First-principles data

r2SCAN meta-GGA predicts that H_i-O_i in baddeleyite-type hafnium(IV) oxide (C1 geometry, q = -1) has a hydrogen–oxygen bond distance in the defect center of 0.964 Å, a H...O separation between the hydrogen of the defect and the closest acceptor it points towards of 1.945 Å and a net spin magnetic moment of 0 μB.